Computed values

When the reaction O-GaMe2* + OH → O-GaMe(OH)* + Me (ligand's substitution by a radical; following O-H* + GaMe3 → O-GaMe2* + CH4; the grafted Ga is bonded to one O and one OH of the surface) on hydroxylated β-Ga2O3 substrate, (010) face, OH site density 5.8 nm^-2 (terminal) and 5.8 nm^-2 (bridging) (1.37 nm² cell) is calculated with r2SCAN+rVV10, the product-state bond length of the newly formed Ga–O bond is 1.92 Å. When the reaction O-H* + GaMe3 → O-GaMe2* + CH4 (first ligand exchange) on bixbyite-structure In2O3(111) surface hydroxylated with 3.4 bridge-bonded OH per nm² (1.78 nm² cell) is calculated with r2SCAN+rVV10, the product-state bond length of the newly formed Ga–O bond is 1.99 Å.